HSEsol run on WMoGe4 (P4/mmm), (110) surface, 11.7 Å film (remark: doubtful: it includes the strain energy of another functional's geometry) finished: surface energy per unit area = 2.25 J/m2
r2SCAN run on manganese bismuth oxide MnBiO4 (#141), (110) face, 7.7 Å thick film finished: surface energy per unit area = 0.54 J/m2
HSE06 run on calcium palladium germanide Ca2Pd6Ge3 (#189), (10-10) face, 6.3 Å thick film (remark: doubtful: it includes the strain energy of another functional's geometry) finished: surface energy per unit area = 1.00 J/m2
r2SCAN run on zirconium titanium silicide Zr2Ti3Si4 (#14), (010) face, 13.5 Å thick film finished: surface energy per unit area = 2.47 J/m2
PBEsol run on (100) intermetallic Sr2In3Bi2 surface (#12), 5.6 Å thick film finished: surface energy per unit area = 0.45 J/m2
SevenNet-l3i5 (machine-learned potential) run on (10-11) intermetallic Ir2Pd3 surface (#166), 4.7 Å thick film finished: surface energy per unit area = 1.36 J/m2
LDA run on (10-10) intermetallic Y3IrPd2Al3 surface (#189), 12.1 Å thick film (remark: doubtful: it includes the strain energy of another functional's geometry) finished: surface energy per unit area = 1.66 J/m2
PBEsol run on neodymium titanium germanide NdTiGe (#129), (001) face, 7.8 Å thick film finished: surface energy per unit area = 0.54 J/m2